Simulation summary

- CsKS2 (Imm2): r²SCAN (remark: doubtful: two programs disagree under PBEsol) hole conductivity effective mass (directional harmonic mean) 2.485 m_0